Calculated properties

## ordered AgTe0.5S1.5 (Cc), sulfur vacancy defect (VS), site 4a at 0.26 0.46 0.68
r²SCAN with HSE06 band edges results
remark: further charges may be stable
charge-state transition level (2+/0) referenced to the VBM: 0.49 eV
charge-state transition level (2+/0) under the CBM: 1.78 eV

## scheelite-type HfGeO4, (101) slab, terminated by O over Ge
DFT-r2SCAN results
γ_surf: 1.88 J m⁻²

## ordered In0.75Al0.25As (P-43m), (110) slab, terminated by As over 2 In, from the bulk band edges
r²SCAN+rVV10 results
ionization energy: 5.23 eV

## AgSc0.767In0.233O2 (R-3m), random mixed crystal
DFT-r2SCAN results
average volume per atom: 14.0 Å³/atom